DFT results

Compound & System & Theory & Remark & (-1/0) acceptor level below the conduction band [eV] & (-1/0) acceptor level above the valence band [eV] \\
\hline
amorphous InGaZnO$_{4}$ with one O atom replaced by N & at an O site originally bonded to Ga at 1.88 Å, Zn at 2.06 Å, Ga at 2.15 Å, In at 2.18 Å & r2SCAN & a learned potential made the glass; not checked against measurements, and a related check on crystals missed; a single hole may be bound too weakly; one site in one model; may include the glass's own relaxation & 0.61 & 0.64 \\